Simulation summary

Q: What does PBE give for an atomically thin sheet of ordered InTe₀.₅Se₀.₅ (both in-plane lattice constants changed by +2.25%) (remark: doubtful)?
A: The ionization energy is 5.35 eV.

Q: What does HSE06@PBE give for an atomically thin sheet of GeTe (germanium(II) telluride)?
A: The ionization energy is 4.01 eV.

Q: What does PBE give for an atomically thin sheet of Pt₃Se₄S₂?
A: The ionization energy is 5.88 eV.

Task: estimate the r2SCAN result for an atomically thin sheet of ordered PtSe₀.₂₅S₁.₇₅ (remark: doubtful).
Answer: ionization energy 6.60 eV

Task: estimate the PBEsol result for an atomically thin sheet of MoO₃ (molybdic anhydride) (both in-plane lattice constants changed by +1.5%).
Answer: ionization energy 8.58 eV

Task: estimate the vdW-DF-cx result for an atomically thin sheet of PbFI (both in-plane lattice constants changed by +0.75%).
Answer: ionization energy 6.55 eV

Q: What does PBEsol give for an atomically thin sheet of AsSc₃SeTe₅ (remark: doubtful)?
A: The ionization energy is 5.06 eV.

Q: What does PBE+D3(BJ) give for an atomically thin sheet of ordered Cd₀.₅Mg₀.₅Cl₂ (both in-plane lattice constants changed by +1.6%)?
A: The ionization energy is 7.97 eV.